The reaction O-[C3H9Si]* + InCp → O-In* + [C3H9Si]C5H5 (InCp = (cyclopentadienyl)indium) at a full inhibitor layer of (dimethylamino)trimethylsilane (bound by SiMe3(NMe2) + H* → SiC3H9* + C2H7N; 2.8 per nm²) on amorphous SiO₂ surface with an OH density of 4.1 nm⁻² (1.45 nm² supercell, gas pressure 10 Pa) was studied in transition-state theory on r²SCAN+rVV10 (remark: not checked against measurements; one patch of a glass that a learned potential made; the slab has a lower form; with estimated vibrations), where its log10 of the net rate per site in s⁻¹, ignoring competing reactions (150 °C) equals -23.8, its log10 of the net rate per site in s⁻¹, ignoring competing reactions (250 °C) equals -19.1 and its log10 of the net rate per site in s⁻¹, ignoring competing reactions (350 °C) equals -15.8.